formula; symmetry; case; functional; remark; result
triclinic InSr2NaI2Br4; P1; pressure: 0.5 GPa; DFT (r2SCAN); without LO-TO splitting; highest optical phonon frequency at Γ 152 cm-1
CaCdF4; I41/amd; on the lattice of CaZnF4; DFT (r2SCAN); -; static dielectric constant κ 7
cubic In4Sb3Bi; P-43m; ε_biax = +1.5% in the (001) plane; LDA+SOC; -; "E(ε) − E(0) 2.624 meV/atom; average in-plane stress (tensile positive) 0.803 GPa"
tetragonal Pb2ZnZr; P4/mmm; pressure: 1.5 GPa; HSE12s+SOC; -; DOS within ~0.2 eV of EF 0.525 states/eV per atom
trigonal In4N2PAs; P3m1; -; DFT (PBEsol); -; DOS within ~0.2 eV of EF 0.115 states/eV per atom
orthorhombic ZnCd3Te4; Amm2; uniaxial strain ε = -1.5% along [100]; PET-OMat-S+D3(BJ) (machine-learned potential); without LO-TO splitting; highest optical phonon frequency at Γ 167 cm-1
orthorhombic Zn4SnSe5; Imm2; -; DFT (r2SCAN); -; ΔHf -0.7 eV per atom
trigonal Sn3SSe2Te3; P3m1; at the lattice parameters of Pt3SSe2Te3; mBEEF; -; calculated band-gap energy 0.0 eV
tetragonal MgCaSe2; P4/mmm; ε_biax = -0.5% in the (100) plane; PBEsol+D3; -; calculated direct gap Eg,dir 1.479 eV
Mg2Bi2O7; C2/m; on the lattice of Mg2V2O7; optB86b-vdW+U; -; calculated band-gap energy 0.4 eV
orthorhombic ZrSSe; Pnma; -; SevenNet-l3i5 (machine-learned potential); -; ΔHf -1.4 eV per atom
trigonal Sn3GeS2Se6; P3m1; ε_biax = -1.6% in the (0001) plane; rVV10; -; lowest zone-center optical phonon frequency (negative if imaginary) 16.02 cm-1